Compound  Space group  System  Functional  Remark  Result
5-layer stack of BN in Ab Ca Ac Ca Ac stacking  -  sites lettered from the bottom, anions in capitals  rev-vdW-DF2  not checked against measurements  out-of-plane distance between the interfacial atomic planes of layers 1 and 2 from the bottom 3.268 Å; out-of-plane distance between the interfacial atomic planes of layers 2 and 3 from the bottom 3.271 Å; out-of-plane distance between the interfacial atomic planes of layers 3 and 4 from the bottom 3.271 Å; out-of-plane distance between the interfacial atomic planes of layers 4 and 5 from the bottom 3.284 Å
the aqueous oxidation of the Si-Ge bond of SiH3-GeH3 (a cluster model of SiGe) by H2O2  -  3 further explicit waters, etchant at 1 mol/L, multistep oxidation  ωB97M-V/SMD//B3LYP-D4  this method missed its lab check  E_elec(RC) rel. to isolated reactants -17.5 kJ/mol; ΔE_elec of TS1 (Si–O formation, 2 H transfers) vs. separated reactants 57.4 kJ/mol; electronic energy change on forming the intermediate adduct from the isolated reactants 56.4 kJ/mol; electronic energy of the second transition state relative to the separated reactants (Ge-O forms, Si-Ge breaks, O-O breaks and H transfer) 90.8 kJ/mol; electronic energy of the post-reaction complex with respect to the separated reactants -458.5 kJ/mol
R3m InGaZnO₄ with 11.1% of the Zn atoms replaced by Zr (1.4×10²¹ cm⁻³)  -  crystal with Ga and Zn in separate layers, periodic array of neutral dopants, at the undoped r2SCAN lattice, no spin-orbit coupling  LAK on r²SCAN geometries  not checked against measurements  Fermi energy referenced to the CBM (RBA, dopant-free host, same electron density) 1.848 eV; Fermi-level DOS of the undoped crystal in the rigid-band approximation (RBA) at the same electron density n 3.1e+21 per eV per cm³
interstitial H in a-InGaZnO₄ cooled at a rate of 3 K ps⁻¹  -  charge 0, with H bonded to In at 2.02 Å, Ga at 2.13 Å, and 2.24 Å from the nearest O  DFT-r2SCAN  a learned potential made the glass  q_Bader(H) -0.11 e
HF adsorbate on monoclinic ZrO₂(001) bearing 7.5 bridging F per nm² from fluorination  -  coverage 0.93 per nm², reacted: split into F (on Zr) and H (on O), 1 F-H bond opened  r²SCAN+rVV10  not checked against measurements  energy of reactive adsorption from the gas phase, negative for exothermic adsorption -1.52 eV
clean (100)-oriented TiN surface  -  reaction [C2F3O2]* + Ru(tmm)(CO)3 → [C2F3O2]Ru(tmm)(CO)2* + CO (Ru(tmm)(CO)3 = tricarbonyl(trimethylenemethane)ruthenium) at a full inhibitor layer of CF3COOH (bound by CF3COOH → C2O2F3* + ½ H2; 5.6 per nm²), less one molecule per cell,, 1.78 nm² cell, gas at 10 Pa  transition-state theory on rev-vdW-DF2//r²SCAN+rVV10  not checked against measurements; from a constrained structure, not a true saddle; its electronic state is in doubt; the final products' energy is unknown; with estimated vibrations  common logarithm of the net per-site reaction rate in s⁻¹ at 150 °C, competition from other reactions ignored -63.1; common logarithm of the net per-site reaction rate in s⁻¹ at 250 °C, competition from other reactions ignored -51.5; common logarithm of the net per-site reaction rate in s⁻¹ at 350 °C, competition from other reactions ignored -43.6
RhAl  Pm-3m, No. 221  self-supporting film (orientation (111), thickness 1.12 nm), 13 atomic layers, both faces Al-terminated, 300 K, current along [1-21]  PBEsol + non-self-consistent spin-orbit coupling on rescaled r²SCAN geometries  not checked against measurements  width-normalised Sharvin conductance G_Sh/W 8.32 G₀/nm; ballistic electrical conductance divided by cross-section area 0.578 ×10¹⁵ S/m²; area-normalized ballistic conductance relative to bulk 1.32; bulk-normalized conductivity (CRTA, same τ as bulk) 0.923
hydrogenated silicon nitride glass (SiN:H, H atomic fraction 20%) represented by Si₄₄N₆₂H₂₆  -  one CH4 molecule, at one cell's bottleneck, in a ring of 6 Si and 6 N atoms, centred 1.58 Å from the nearest atom of the undisturbed glass, closest contact H to H 1.75 Å  r²SCAN on r²SCAN+rVV10 geometries  not checked against measurements; the glass is a bond-switching model  E_a for permeation (highest transition state on the easiest route through the glass vs. the free gas) 4.63 eV; activation energy for diffusion, from the most stable site to the top of the easiest path through the glass 3.82 eV
La₇Pd₃  P6₃mc, No. 186  r2SCAN structure  DFT-HSE06  -  ρ₀λ product along a (constant mean free path approximation) 41.3 ×10⁻¹⁶ Ω m²; ρλ along the c axis at constant λ 22.9 ×10⁻¹⁶ Ω m²; ρλ (constant λ, from direction-averaged σ) 32.5 ×10⁻¹⁶ Ω m²
(2×1)-reconstructed Si(100) surface with each dimer capped by one OH and one H and all OH on the same side of the row  -  band of the Si-O stretch of OH bonded to Si (one mode per cell) at the reacting site before the step O-H* + SiMe3(NMe2) → O-SiMe3* + HNMe2, 1.2 nm² cell  rev-vdW-DF2  -  band position (harmonic approximation) 776 cm-1
Al₃Ta  I4/mmm, No. 139  Ta on the Al site (Ta_Al), the 2b Al site, D022 structure  RPBE + defect scattering theory  not checked against measurements; only the initial slope, as a whole at.% may add far less; may not be converged with the cell's size; spin-orbit coupling would change it  orientationally averaged specific residual resistivity (dilute limit) 85.0 μΩ cm per at.%
HBr/m-HfO₂(-111) at a coverage of 0.8 HBr per nm², starting from the clean surface  -  1.31 nm² cell  HSE06//r²SCAN+rVV10  -  shift of the vacuum level from the unmodified surface, relative to the potential deep in the slab 0.16 eV